{"compound": "MgGe2S2Se", "space_group": "Immm", "method": "DFT-HSE06", "volume [Å³ per atom]": 20.0}
{"compound": "Co9Ni2Ir", "space_group": "P-62m, #189", "method": "DFT (LDA)", "remark": "doubtful: it includes the strain energy of another functional's geometry", "energy of mixing ΔE_mix (reference states: Co3Ni and Co3Ir, both in space group P-6m2) [meV/atom]": -18.53}